Q: What does PBEsol give for Al$_3$Pd$_7$ in C2/m?
A: The bulk elastic modulus is 183 GPa.

Q: What does LDA give for NbAlCa$_2$O$_6$ in Fm$\bar{3}$m?
A: The bulk elastic modulus is 201 GPa.

Task: estimate the PBEsol result for Sn$_2$AuCu$_9$ in P4/mmm (in the unit cell of Pd$_9$AuSn$_2$).
Answer: bulk elastic modulus 55 GPa

Q: What does SevenNet-l3i5 (machine-learned potential) give for LiCu8 in I4/mmm?
A: The bulk elastic modulus is 133 GPa.

Q: What does PET-OMat-S (machine-learned potential) give for Cd$_4$Mg$_2$Se$_4$TeS in Cm?
A: The bulk elastic modulus is 44 GPa.

Q: What does WC give for MoSi2-type AlAu$_2$ in I4/mmm?
A: The bulk elastic modulus is 159 GPa.

Task: estimate the HSE06 result for Zn$_3$Ti$_2$Hf in P4/mmm.
Answer: bulk elastic modulus 119 GPa

Task: estimate the r²SCAN result for ErNiSb in F-43m (on the lattice of ErNiBi).
Answer: bulk elastic modulus 73 GPa

Q: What does MACE-MPA-0 (machine-learned potential) give for Cd$_6$S$_3$Se$_2$Te in R3m?
A: The bulk elastic modulus is 42 GPa.

Task: estimate the rVV10 result for HfMoSe₃Te in P3m1.
Answer: bulk elastic modulus 38 GPa

Q: What does r²SCAN give for CrTaTi in Imma?
A: The bulk elastic modulus is 192 GPa.

Q: What does PET-OMAD-S (machine-learned potential) give for Ga$_2$In$_2$STe$_5$ in Cm?
A: The bulk elastic modulus is 24 GPa.

Task: estimate the SevenNet-0 (machine-learned potential) result for NaGaHfTe₄ in Cm.
Answer: bulk elastic modulus 22 GPa

Task: estimate the PBEsol result for SnSi$_5$N$_8$ in F$\bar{4}$3m.
Answer: bulk elastic modulus 275 GPa

Q: What does PBEsol give for Sn$_2$BO$_3$Br in P321 (in the unit cell of Pb$_2$BO$_3$Br)?
A: The bulk elastic modulus is 27 GPa.

Q: What does PET-MAD-S 1.6 (machine-learned potential) give for Cd$_3$Au$_2$Sc$_2$ in C2/m?
A: The bulk elastic modulus is 75 GPa.

Task: estimate the SevenNet-0 (machine-learned potential) result for AlCo$_3$Ni$_3$Ru in R3m.
Answer: bulk elastic modulus 174 GPa

Task: estimate the SevenNet-l3i5 (machine-learned potential) result for Cd$_3$MgS$_2$Se$_2$ in R3m.
Answer: bulk elastic modulus 48 GPa

Q: What does MACE-MPA-0 (machine-learned potential) give for NiMnSi$_4$ in P4/mmm?
A: The bulk elastic modulus is 161 GPa.

Q: What does PET-MAD-S 1.6 (machine-learned potential) give for AlZn$_4$Zr$_5$ in P4/mmm?
A: The bulk elastic modulus is 106 GPa.

Task: estimate the MACE-MPA-0 (machine-learned potential) result for Ni3AuSn2 in P63/mmc.
Answer: bulk elastic modulus 111 GPa

Task: estimate the PET-OMat-S (machine-learned potential) result for Pd$_3$Mn in P6$_3$/mmc.
Answer: bulk elastic modulus 147 GPa

Task: estimate the r²SCAN result for AgMnSc$_2$C in P4/mmm (remark: not the ground state; doubtful).
Answer: bulk elastic modulus 108 GPa

Task: estimate the PBEsol result for Y3CuS6 in P-1.
Answer: bulk elastic modulus 64 GPa